Compound	Symmetry	Functional	Result
La8Sc2In	C2/m	r2SCAN	field gradient Vzz (Sc) 0.93 ×10²¹ V/m²; field gradient's asymmetry (Sc) 0.69; quadrupole coupling size (Sc) 4.93 MHz; highest NQR line (Sc) 1.00 MHz; field gradient Vzz (In) 1.10 ×10²¹ V/m²; field gradient's asymmetry (In) 0.49
MnPdPtGa	I-4m2	r2SCAN	field gradient Vzz (Pt) -5.81 ×10²¹ V/m²; field gradient's asymmetry (Pt) 0.52
Na2Li3IrO6	C2/m	r2SCAN	field gradient Vzz (Ir) 9.29 ×10²¹ V/m²; field gradient's asymmetry (Ir) 0.05
CrIrO4	P2/c	r²SCAN+U	field gradient Vzz (Ir) 15.0 ×10²¹ V/m²; field gradient's asymmetry (Ir) 0.51
La6Ru3Au	P2_1/m	r2SCAN	field gradient Vzz (Au) -3.70 ×10²¹ V/m²; field gradient's asymmetry (Au) 0.13; quadrupole coupling size (Au) 49.0 MHz; highest NQR line (Au) 24.6 MHz
Sr2Pt6BSb	R-3m	r2SCAN	field gradient Vzz (B) -0.03 ×10²¹ V/m²
Sr2Au6ZnSi	R-3m	r2SCAN	field gradient Vzz (Au) -23.2 ×10²¹ V/m²; field gradient's asymmetry (Au) 0.33
Ba2Mg4AuGe3	P-4m2	r2SCAN	field gradient Vzz (Au) 34.4 ×10²¹ V/m²; field gradient's asymmetry (Au) 0.00